DFT results

| Formula | Symmetry | Theory | Calculated electronic band gap [eV] |
|---|---|---|---|
| U3CuK2S8 | R3m | r2SCAN+rVV10 | 0.00 |